{"compound": "amorphous SiO2 with 4.1 OH per nm²", "system": "Mo(CO)6 adsorbed on a full inhibitor layer of butyltrihydroxysilane (bound by Si(nBu)(OH)3 + H* → SiC4H11O2* + H2O; 2.8 per nm²), 1.45 nm² cell", "method": "transition-state theory on optB88-vdW//r²SCAN+rVV10", "remark": "not checked against measurements; one patch of a glass that a learned potential made; the slab has a lower form; with estimated vibrations", "Arrhenius Ea for molecular desorption at 250 °C [eV]": 0.80, "decadic logarithm of the molecular desorption rate constant in s⁻¹ at 150 °C": 6.8, "decadic logarithm of the molecular desorption rate constant in s⁻¹ at 250 °C": 8.7, "decadic logarithm of the molecular desorption rate constant in s⁻¹ at 350 °C": 9.9}